1. ordered Mg0.5Cd0.25Zn0.25Se (P4/mmm), -2.25% biaxial (110) strain at constant perpendicular cell length: GGA-PBE (remark: doubtful) density of states within about 0.2 eV of the Fermi energy 0.105 states/eV per atom
2. SrTi2ZrO6 (P4/mmm): LDA calculated band-gap energy 0.00 eV
3. ordered PtNiSi0.5Ge1.5 (Pm), uniaxial [001] strain of +0.5%: GGA-PBE volume per atom 15.2 Å3/atom
4. selenium monobromide (Aea2), at 4 gigapascals: HSE06@PBE calculated band-gap energy 1.36 eV
5. SnMnO4 (Cmmm): LDA+U (remark: without LO-TO splitting) highest optical phonon frequency at Γ 781 cm⁻¹
6. RhIr (Pmmm): r²SCAN volume per atom 14.0 Å3/atom
7. Ca2NH (P-3m1), +4.5% shear strain between [11-20] and [1-100]: PET-OMAD-S (machine-learned potential) strain energy Es 4.165 meV per atom, τ 1.916 GPa
8. perovskite FeTiO3 (Pnma): revPBE (remark: not the ground state) total magnetic moment per atom 0.80 μB/atom
9. CsKMgSe2 (P-4m2): GW (G0W0 from PBE) calculated band-gap energy 2.78 eV
10. Nb2CoRbO7 (P2/c): r²SCAN total magnetic moment per atom 0.00 μB/atom
11. ordered Hf2.5Zr0.5CN2 (P-3m1): MACE-MPA-0 (machine-learned potential) modulus of rigidity (Hill average) 158.5 GPa, Young's modulus E in the Hill approximation 398.4 GPa, elastic constant C11 483.1 GPa, elastic constant C12 166.1 GPa, elastic constant C13 175.0 GPa, elastic constant C33 460.7 GPa
12. VZn2AsO7 (C2/m), C2/m site ordering, fraction of unlike pairs = 100%: r²SCAN (remark: doubtful) orientationally averaged effective hole mass (harmonic average) 2.263 m₀